First-principles data

## third transition state in the aqueous cleavage of the Si-Ge bond of Si(OSiH3)3-GeH3 (a cluster model of SiGe under its native oxide) by HF, 3 further explicit waters, etchant at 1 mol/L, associative path; at this point: H transfer
ωB97M-V/SMD//B3LYP-D4 results
charge of the central Si in Knizia's intrinsic atomic orbital scheme: 2.00 e
IAO charge on the leaving Ge: -0.21 e

## net deposition reaction TiCl4 (g) + 4 SiH4 (g) -> TiSi2 (s) + 2 SiCl2 (g) + 8 H2 (g)
optB88-vdW//rev-vdW-DF2 results
remark: this method missed its lab check, putting depositions too far uphill
E_elec(products) − E_elec(reactants): 2.87 eV
Gibbs free energy change at 200 °C for gaseous reactants and products each at 1 bar: -0.21 eV
Gibbs free energy change at 300 °C for gaseous reactants and products each at 1 bar: -0.78 eV
Gibbs free energy change at 400 °C for gaseous reactants and products each at 1 bar: -1.37 eV